DFT results

TiVMoGa<sub>4</sub> in I-4m2 by LDA → D(E) averaged from about 0.2 eV below to about 0.2 eV above E<sub>F</sub> 0.653 states/eV per atom